crystal & symmetry & functional & excess of the least direct gap over the band gap by DD-r2SCANH [eV] \\
\hline
Ba₂SrNbO₅(OH) & P2₁, no. 4 & DD-r2SCANH with spin-orbit coupling & 0.00 \\
PbBi₂CdO₆ & R3, no. 146 & DD-r2SCANH with spin-orbit coupling & 0.04 \\
Li₂SrSiO₄ & P3₁21, no. 152 & DD-r2SCANH with spin-orbit coupling & 0.21 \\
Cs₂(HF₂)Br & C2/m, no. 12 & DD-r2SCANH with spin-orbit coupling & 0.00 \\
BaTeO₃ & R3m, no. 160 & DD-r2SCANH with spin-orbit coupling & 0.00 \\
AgBiHgI₆ & R3, no. 146 & DD-r2SCANH with spin-orbit coupling & 0.13 \\
TlF & Pbcm, no. 57 & DD-r2SCANH with spin-orbit coupling & 0.30 \\
AlAsO₃ & Pnma, no. 62 & DD-r2SCANH with spin-orbit coupling & 0.10 \\
BaHPO₃ & R3m, no. 160 & DD-r2SCANH with spin-orbit coupling & 0.76 \\
ZnHfN₂ & P3m1, no. 156 & DD-r2SCANH with spin-orbit coupling & 0.37 \\
TlAlO₂ & R32, no. 155 & DD-r2SCANH with spin-orbit coupling & 0.33 \\
KGaO₂ & Pna2₁, no. 33 & DD-r2SCANH with spin-orbit coupling & 0.00 \\
NaAlSe₂ & Pna2₁, no. 33 & DD-r2SCANH with spin-orbit coupling & 0.00 \\
CaSbS₂Br & Pnma, no. 62 & DD-r2SCANH with spin-orbit coupling & 0.02 \\
NaLi₃Zn₂Cl₈ & P1, no. 1 & DD-r2SCANH with spin-orbit coupling & 0.00 \\
Ba(NO2)I & Pnma & DD-r2SCANH with spin-orbit coupling & 0.00 \\